Calculated properties

Within r²SCAN+rVV10, Cd_In in ordered In0.75Al0.25As in P-43m, cubic (alloy with ordered site occupancies) is found to have a Bader charge on Cd for defect charge state q = 0 of 0.54 e and a Bader charge on Cd for defect charge state q = -1 of 0.54 e.
Within DFT-r2SCAN, Cd_Al in magnesium aluminate spinel is found to have a Bader charge on Cd for defect charge state q = -1 of 1.25 e.
Cd_Ge in orthorhombic germanium selenide was studied in r²SCAN+rVV10, where its Bader charge on Cd for defect charge state q = 0 equals 0.81 e, its Bader charge on Cd for defect charge state q = -1 equals 0.62 e and its Bader charge on Cd for defect charge state q = -2 equals 0.47 e.